Calculations on ScBiO4 (Cmmm) with hybrid DFT (HSE06) yield a calculated band-gap energy of 1.75 eV.
With DFT (PBEsol), we obtain for InMnO3 (P63/mmc) (at 3 GPa) a calculated band-gap energy of 0.00 eV.
With HISS, we obtain for CuAgP (F-43m) a calculated band-gap energy of 0.00 eV.
With hybrid DFT (HSE06), we obtain for Pd2Cu2InSn (I4mm) (+1.6% biaxial strain in the (110) plane) a calculated band-gap energy of 0.00 eV.
Calculations on HfMoS4 (R3m) with DFT-LDA yield a calculated band-gap energy of 0.00 eV.
With hybrid DFT (HSE06), we obtain for Ti2Ni2Pd (C2/m) a calculated band-gap energy of 0.00 eV.
With DFT (r2SCAN), we obtain for magnesium boron nitride (P4/mmm) a calculated band-gap energy of 0.63 eV.
With hybrid DFT (HSE06), we obtain for Sc2PO (R-3m) a calculated band-gap energy of 0.00 eV.